Computed values

| Compound | Symmetry | Functional | Remark | Magnetic moment per atom [μ_B/atom] |
|---|---|---|---|---|
| Rb2PrInCl6 | P21/c | r2SCAN+rVV10 | 4f moments left out | 0.0 |
| Mn2Ni3Sb2 | Immm | r²SCAN | - | 0.0 |
| Li2SrSiTe2Se2 | Fmm2 | r2SCAN+rVV10 | - | 0.0 |
| ReNBr2 | Imm2 | vdW-DF-cx | - | 0.0 |
| Mo6OsPt | Pm-3 | r²SCAN | - | 0.0 |
| spinel Y2ZnS4 | - | r2SCAN+rVV10 | - | 0.0 |
| inverse spinel MgIn2O4 | Imma | r²SCAN | - | 0.0 |
| Ni2SnAs | Pmmn | r²SCAN | - | 0.0 |
| Cs2Sb2(O2)F10 | P2/m | r2SCAN+rVV10 | - | 0.0 |
| Y5ZrN4F4 | P2/m | r2SCAN+D4 | - | 0.0 |
| SnWO4 | P21/m | r2SCAN+rVV10 | - | 0.0 |
| Sr6PbFe4O10Br4Cl2 | Pmm2 | r2SCAN+U | - | 0.0 |
| Cd2Al2Te5 | C2 | r2SCAN+rVV10 | - | 0.0 |
| MgSi9C9 | P3m1 | PBEsol | - | 0.0 |
| PbMnSBr2 | Pnma | r2SCAN+U+rVV10 | - | 0.0 |
| Mg2SnO4 | P4122 | r²SCAN | - | 0.0 |